Compound & Space group & Case & Theory & Result \\
\hline
Ga$_{3}$Al$_{3}$As$_{5}$Sb & Cm & (001) in-plane biaxial strain of -1% & HSE06@PBE & calculated energy band gap 1.31 eV \\
VGe3 & Pm-3n & +0.8% uniaxial strain along [111] & DFT (PBEsol) & net magnetic moment μ 0.40 μ_B/atom \\